Simulation summary

W2CrSe4Te2 (space group P3m1), As substituting for Se (site 1 of 4), 1 in 16 by r2SCAN+rVV10 (remark: doubtful) => relative change in volume per atom 2.076 %
MoRuCoAl9 (space group R3), Fe substituting for Co, 1 in 4 by r²SCAN (remark: doubtful: the cells may differ in a second way, such as a distortion that only some of them made, so their differences needn't come from the stated change) => relative change in volume per atom 0.544 %
hexagonal GaS, lead substituting for gallium (Pb_Ga), x_Pb = 25% by r2SCAN+D3(BJ) (remark: doubtful) => relative change in volume per atom 6.209 %
SnMgYb (space group #157), indium substituting for tin (In_Sn) (next to 3 Mg and 6 Yb), sublattice concentration 1/9 by r²SCAN => relative change in volume per atom 0.067 %
CoMg15 (space group #187), lithium substituting for magnesium (Li_Mg) (site 5 of 5), sublattice concentration 1/45 by r²SCAN (remark: doubtful: the cells may be in different spin or electronic states, so their differences needn't come from the stated change) => relative change in volume per atom 0.363 %
Mg5Sr (space group #191), lead substituting for magnesium (Pb_Mg) (6-fold site), x_Pb = 3.33% by r²SCAN => relative change in volume per atom 0.185 %
rhombohedral graphite (C) (space group R-3m), Li substituting for C, 1 in 50 by r2SCAN+rVV10 (remark: doubtful: the k-mesh, or the interpolation on it, may be too coarse) => relative change in volume per atom 2.801 %
Ir3Fe (space group #221), molybdenum substituting for iron (Mo_Fe), x_Mo = 11.1% by PBEsol (remark: doubtful) => relative change in volume per atom 3.333 %
YbBr2 (space group #61), chlorine substituting for bromine (Cl_Br) (4-fold site), sublattice concentration 1/16 by HSE06 => relative change in volume per atom -1.016 %
GeS2 (space group #43), magnesium substituting for germanium (Mg_Ge) (site 1 of 2), sublattice concentration 1/12 by r²SCAN (remark: doubtful: the reference from which the result counts may be unsound) => relative change in volume per atom -4.120 %
CuAu I, indium substituting for copper (In_Cu), sublattice concentration 1/16 by r²SCAN => relative change in volume per atom 2.061 %
Bi2OSF2 (space group #26), antimony substituting for bismuth (Sb_Bi) (7-fold site), sublattice concentration 1/8 by r2SCAN+D3(BJ) (remark: doubtful) => relative change in volume per atom 0.653 %
KHTe (space group P1), Se substituting for Te (3-fold site), 25% Se by PBEsol (remark: doubtful: differences from other cells or methods may come from unequal k-meshes, smearings or other settings) => relative change in volume per atom -5.574 %
Ba2LaRuO6 (space group R-3), Ta substituting for Ba, 1 in 6 by r²SCAN => relative change in volume per atom -2.225 %
1T-TiS2, barium substituting for titanium (Ba_Ti), x_Ba = 25% by r2SCAN+D3(BJ) => relative change in volume per atom 16.20 %
SrGeO3 (space group #221), tantalum substituting for strontium (Ta_Sr), sublattice concentration 1/8 by r²SCAN => relative change in volume per atom 11.34 %